First-principles data

r²SCAN predicts that Ba3Ir4Si16 (I4/mmm) has an absorption of a small sphere in water (400 to 700 nm) of 18 μm²/μm³ and an absorption of a small sphere in water (700 to 1350 nm) of 5.9 μm²/μm³.
r²SCAN predicts that SrFe2As2 (I4/mmm) has an absorption of a small sphere in water (400 to 700 nm) of 16 μm²/μm³ and an absorption of a small sphere in water (700 to 1350 nm) of 2.8 μm²/μm³.
r²SCAN gives Ag1 Cu3 Mg4 (P4/mmm, #123) an absorption of a small sphere in water (400 to 700 nm) of 12 μm²/μm³ and an absorption of a small sphere in water (700 to 1350 nm) of 3.0 μm²/μm³.
r2SCAN+rVV10 predicts that Bi1 Pd2 Te2 (P6_3/mmc, #194) has an absorption of a small sphere in water (400 to 700 nm) of 17 μm²/μm³ and an absorption of a small sphere in water (700 to 1350 nm) of 3.8 μm²/μm³.
r²SCAN gives MoNi6Zn (Pmm2) an absorption of a small sphere in water (400 to 700 nm) of 10 μm²/μm³ and an absorption of a small sphere in water (700 to 1350 nm) of 3.0 μm²/μm³.
r²SCAN gives V2PtGe (P4/mmm) an absorption of a small sphere in water (400 to 700 nm) of 13 μm²/μm³ and an absorption of a small sphere in water (700 to 1350 nm) of 4.8 μm²/μm³.
r²SCAN gives Al5 Ba2 Cu5 (Amm2, #38) an absorption of a small sphere in water (400 to 700 nm) of 15 μm²/μm³ and an absorption of a small sphere in water (700 to 1350 nm) of 5.0 μm²/μm³.
r²SCAN gives SrCa3Rh (Pm-3m) an absorption of a small sphere in water (400 to 700 nm) of 37 μm²/μm³ and an absorption of a small sphere in water (700 to 1350 nm) of 8.5 μm²/μm³.
r²SCAN gives Ag1 Ir2 Y3 (P4/mmm, #123) an absorption of a small sphere in water (400 to 700 nm) of 25 μm²/μm³ and an absorption of a small sphere in water (700 to 1350 nm) of 5.5 μm²/μm³.
r²SCAN predicts that C1 Sc4 Se2 (Cmmm, #65) has an absorption of a small sphere in water (400 to 700 nm) of 18 μm²/μm³ and an absorption of a small sphere in water (700 to 1350 nm) of 12 μm²/μm³.
r²SCAN gives Ge2 K1 Zn2 (I4/mmm, #139) an absorption of a small sphere in water (400 to 700 nm) of 8.4 μm²/μm³ and an absorption of a small sphere in water (700 to 1350 nm) of 10 μm²/μm³.
r²SCAN predicts that Au1 Pt1 Sr2 (Amm2, #38) has an absorption of a small sphere in water (400 to 700 nm) of 18 μm²/μm³ and an absorption of a small sphere in water (700 to 1350 nm) of 11 μm²/μm³.
r²SCAN predicts that Al1 Au3 Cu1 (C2/m, #12) has an absorption of a small sphere in water (400 to 700 nm) of 25 μm²/μm³ and an absorption of a small sphere in water (700 to 1350 nm) of 2.5 μm²/μm³.
r²SCAN predicts that As2 Ca1 Ru2 (I4/mmm, #139) has an absorption of a small sphere in water (400 to 700 nm) of 16 μm²/μm³ and an absorption of a small sphere in water (700 to 1350 nm) of 6.6 μm²/μm³.
r²SCAN gives Cu1 Zn1 Zr4 (I422, #97) an absorption of a small sphere in water (400 to 700 nm) of 17 μm²/μm³ and an absorption of a small sphere in water (700 to 1350 nm) of 3.7 μm²/μm³.
r²SCAN predicts that Mg2CuAu3 (Cmmm) has an absorption of a small sphere in water (400 to 700 nm) of 16 μm²/μm³ and an absorption of a small sphere in water (700 to 1350 nm) of 2.3 μm²/μm³.
r²SCAN predicts that B2 Co3 Zr1 (R-3m, #166) has an absorption of a small sphere in water (400 to 700 nm) of 14 μm²/μm³ and an absorption of a small sphere in water (700 to 1350 nm) of 3.7 μm²/μm³.
r²SCAN gives Ir1 Si3 Th1 (I4mm, #107) an absorption of a small sphere in water (400 to 700 nm) of 10 μm²/μm³ and an absorption of a small sphere in water (700 to 1350 nm) of 4.9 μm²/μm³.
r²SCAN predicts that Sr2CaCu4O8 (Cmmm) has an absorption of a small sphere in water (400 to 700 nm) of 34 μm²/μm³ and an absorption of a small sphere in water (700 to 1350 nm) of 15 μm²/μm³.
r2SCAN+rVV10 gives Au1 Bi3 (P2_1/m, #11) an absorption of a small sphere in water (400 to 700 nm) of 9.3 μm²/μm³ and an absorption of a small sphere in water (700 to 1350 nm) of 2.6 μm²/μm³.
r²SCAN gives Ca2 Cu3 Ga4 Rh1 (P-4m2, #115) an absorption of a small sphere in water (400 to 700 nm) of 24 μm²/μm³ and an absorption of a small sphere in water (700 to 1350 nm) of 3.8 μm²/μm³.
r²SCAN gives W2MoMnB4 (Pmm2) an absorption of a small sphere in water (400 to 700 nm) of 14 μm²/μm³ and an absorption of a small sphere in water (700 to 1350 nm) of 4.4 μm²/μm³.
r²SCAN predicts that Pd1 Rh2 Y2 (P4/mbm, #127) has an absorption of a small sphere in water (400 to 700 nm) of 12 μm²/μm³ and an absorption of a small sphere in water (700 to 1350 nm) of 3.9 μm²/μm³.
r²SCAN gives Ru6 Ta1 Y5 (Immm, #71) an absorption of a small sphere in water (400 to 700 nm) of 15 μm²/μm³ and an absorption of a small sphere in water (700 to 1350 nm) of 7.8 μm²/μm³.